## In2AlNSb2 (I-4m2)
PET-MAD-S 1.6 (machine-learned potential) results
formation energy: 0.0 eV per atom